Computed values

Crystal  System  Functional  Remark  Core-level C 1s binding energy (from the vacuum level of the adsorbate-free surface, calibrated to one measured line) [eV]
amorphous HfO2 with 6.7 F per nm²  C atom (bonded to H, 2 C and Ru, and to Hf of the surface) of intact adsorbed Ru(EtCp)2, coverage 0.84 per nm²  r2SCAN ΔSCF on r2SCAN+rVV10 geometries  its lab check passed, but had no case like this; one small patch, and a learned potential made the glass; the surface is metastable, as it has a lower form  290.15